{"compound": "Mg3Au3Ge", "space_group": "R-3m", "method": "PET-MAD-S 1.6 (machine-learned potential)", "bulk modulus [GPa]": 73}
{"compound": "W2GeSi3", "space_group": "C2", "method": "MACE-MPA-0 (machine-learned potential)", "bulk modulus [GPa]": 291}
{"compound": "marcasite FeTe2", "space_group": "Pnnm", "system": "at 4.5 GPa", "method": "r²SCAN", "bulk modulus [GPa]": 120}
{"compound": "intermetallic BaCaCdAg", "space_group": "Amm2", "method": "PBEsol", "bulk modulus [GPa]": 25}
{"compound": "Sr2SnPbBr8", "space_group": "C2/m", "method": "rVV10", "bulk modulus [GPa]": 18}
{"compound": "In4NP2As", "space_group": "Pmm2", "method": "PET-OMAD-S (machine-learned potential)", "bulk modulus [GPa]": 73}
{"compound": "intermetallic ZrIr2Pd", "space_group": "P4/mmm", "method": "PET-OMat-S (machine-learned potential)", "bulk modulus [GPa]": 222}
{"compound": "Zn5SeTe4", "space_group": "Imm2", "method": "Stillinger-Weber (force field)", "bulk modulus [GPa]": 61}